Simulation summary

Calculations on a surface Ti atom (bonded to 4 O and 2 F, and to O of the adsorbate; 1.5 Å below the adsorbate-free surface's top heavy atom) beside intact adsorbed MeOH on fluorinated rutile TiO2(110) surface (5.2 terminal F/nm², 5.2 bridging F/nm²) (θ = 0.87 nm⁻²) with HSE06 ΔSCF on r²SCAN+rVV10 geometries (remark: its lab check passed, but had no case like this; one of several forms of this termination; the surface is metastable, as it has a lower form; its calibration, in a metal, may not carry over; less sure, as electrons probably drifted into a level that the hole pulls down; functionals disagree widely; less sure for a transition metal in a compound) yield an E_B(Ti 2p3/2) (adsorbate-free surface E_vac = 0, calibrated to one experimental line) of 466.31 eV.